Simulation summary

- Ru<sub>2</sub>TiTa in P4/mmm, +3% biaxial strain in the (100) plane: DFT-PBE electronic DOS in a window of about ±0.2 eV centered on the Fermi energy 0.839 states/eV per atom